Crystal; Space group; Theory; Computed band gap [eV]
tetragonal Rh2ZnSi; P4/mmm; LDA; 0.0